DFT results

r2SCAN meta-GGA gives tetragonal Sc4Pd3Ag (P4/mmm) a Bader partial charge averaged over Sc sites of 1.59 e, a Bader partial charge averaged over Pd sites of -1.67 e and a Bader partial charge averaged over Ag sites of -1.34 e. r2SCAN meta-GGA predicts that K2Pd(SCN)4 (P21/c) has a Bader partial charge averaged over K sites of 0.88 e, a Bader partial charge averaged over Pd sites of 0.42 e, a Bader partial charge averaged over C sites of 0.59 e, a Bader partial charge averaged over N sites of -1.37 e and a Bader partial charge averaged over S sites of 0.23 e. r2SCAN meta-GGA gives orthorhombic Mg6PdCu2 (Immm) a Bader partial charge averaged over Mg sites of 1.41 e, a Bader partial charge averaged over Pd sites of -3.43 e and a Bader partial charge averaged over Cu sites of -2.51 e. r2SCAN+rVV10 gives monoclinic Hg2SnS (P2_1/m) a Bader partial charge averaged over Hg sites of 0.00 e, a Bader partial charge averaged over Sn sites of 1.02 e and a Bader partial charge averaged over S sites of -1.02 e.